[r²SCAN+DMFT at 600 K with a fixed double counting] Hf3Ti4Fe16In (space group P-43m, no. 215), double counting: fixed, bands: r2scan, kelvin: 600: magnetic-ion share of the DMFT DOS at the gap edge where that share is smaller (0 if gapless or if a wide band sets the gap) = 0.00 %
[PBEsol+DMFT at 600 K with a fixed double counting] Pd5Te7 (space group C2/m, no. 12): magnetic-ion share of the DMFT DOS at the gap edge where that share is smaller (0 if gapless or if a wide band sets the gap) = 0.00 %
[PBEsol+DMFT at 600 K with a fixed double counting] FePd3Ga4 (space group R3, no. 146), double counting: fixed, bands: pbesol, kelvin: 600: magnetic-ion share of the DMFT DOS at the gap edge where that share is smaller (0 if gapless or if a wide band sets the gap) = 0.00 %
[r²SCAN+DMFT at 600 K with a fixed double counting] Sc2FeCoRu2Sb2 (space group P-4m2, no. 115), double counting: fixed, bands: r2scan, kelvin: 600: magnetic-ion share of the DMFT DOS at the gap edge where that share is smaller (0 if gapless or if a wide band sets the gap) = 0.00 %